First-principles data

When kyanite (Al2SiO5) (space group P-1) (at 600 kelvin) is calculated with r²SCAN, the cubic forces at classical thermal displacements percent of harmonic is 16, the four phonon percent of heat carrying phonons scattering is 4 and the tunnelling percent of conductivity is 14.